Computed values

| formula | space group | system | observed | functional | surface energy [J/m2] |
|---|---|---|---|---|---|
| antiperovskite Sr3PbO | - | (110) slab, terminated by half a plane of Sr, with SrPbO beneath | - | r2SCAN+rVV10 | 0.8 |
| Ba3 Ca1 Si2 | Ibam | (110) slab, terminated by half a plane of Ba, with Ba beneath | - | r²SCAN | 0.7 |
| Al1 Ga3 O6 | P-1 | (001) slab, terminated by 2 O, with GaAl beneath | - | r²SCAN | 1.5 |
| O3 Ru1 Sr1 | C2/m | (100) slab, O-terminated, with Sr beneath | - | r²SCAN | 0.8 |
| B2 Ge1 Mn1 O6 | R-3 | (0001) slab, terminated by half a plane of Mn, with BO3 beneath | - | r2SCAN+U | 1.1 |
| SiO2 | P21/c | (100) surface, ending in O over Si | SiO2 (amorphous): mean surface energy = 0.26 J/m² (296 K, total surface energy, anhydrous, heat of solution) | r²SCAN | 2.2 |
| Au2 Dy2 In1 | P4/mbm | (100) slab, terminated by half a plane of In, with Au beneath | - | r²SCAN | 1.2 |
| Cd4 S1 Te3 | Pmn21 | (110) slab, CdS-terminated, with CdTe beneath | - | r2SCAN+rVV10 | 0.4 |
| Ag1 Mg8 Zn2 | C2/m | (010) slab, Ag1 Mg8 Zn2-terminated, with Ag1 Mg8 Zn2 beneath | - | r²SCAN | 0.8 |
| C1 Ta2 | Pnnm | (110) slab, Ta-terminated, with Ta and 2 C beneath | - | r²SCAN | 3.2 |
| Mn1 Sb2 Sr2 | Pnma | (101) slab, terminated by 2 Sr, with 2 Mn, 2 Sr, Sb, 2 Sb, 2 Sr, 2 Sb, Sr2Sb2, SrSb2 and MnSb3 beneath | - | r2SCAN+rVV10 | 0.7 |
| As2 Ba1 Co2 O8 | R-3 | (01-15) slab, O-terminated, with O beneath | - | r2SCAN+U | 0.7 |
| YbRh2Ge2 | I4/mmm | (103) surface, ending in Rh over Ge | - | r²SCAN | 1.3 |
| Al2 Eu3 P4 | C2/c | (110) slab, Eu-terminated, with P beneath | - | r²SCAN | 0.9 |
| Rh3ZnIn3 | R-3m | (01-12) surface, ending in half a plane of Rh2In2 over RhZnIn | - | r²SCAN | 1.3 |
| Mg2Au3Zn | P4/mmm | (001) surface, ending in half a plane of Zn over Au | - | r²SCAN | 1.1 |
| Fe7Co | R-3m | (11-20) surface, ending in Fe7Co over Fe7Co | - | r²SCAN | 2.6 |
| Zn2Ti3O8 | P4332 | (110) surface, ending in half a plane of Ti2O4 over 2 O | - | r²SCAN | 0.8 |
| H8 O8 Sn1 Sr2 | P21/c | (100) slab, terminated by H (out of OH), with O, H, O (out of OH) and Sr beneath | - | r²SCAN | 0.3 |
| Dy1 P1 S4 | I41/acd | (101) slab, terminated by 3 S, with Dy2S2 beneath | - | r²SCAN | 0.3 |
| As1 F1 Mg1 Sr1 | P4/nmm | (100) slab, As1 F1 Mg1 Sr1-terminated, with As1 F1 Mg1 Sr1 beneath | - | r²SCAN | 0.9 |
| Ag1 K1 Se1 | P4/nmm | (100) slab, Ag1 K1 Se1-terminated, with Ag1 K1 Se1 beneath | - | r2SCAN+rVV10 | 0.5 |
| 2H-CuAlO2 | - | (10-10) slab, CuO2-terminated, with 2 Al beneath | - | r²SCAN | 1.1 |
| tetragonal KHF2 | - | (100) slab, terminated by half a plane of KH, with F beneath | - | r²SCAN | 0.4 |